Simulation summary

Compound; Space group; Theory; Remark; Result
TbScO3; Pnma; r²SCAN; 4f levels left out; "energy above hull 4 meV/atom; density 6.79 g/cm³"
Cu2Ge2AsP3; C2; r²SCAN; -; calculated band gap 0.00 eV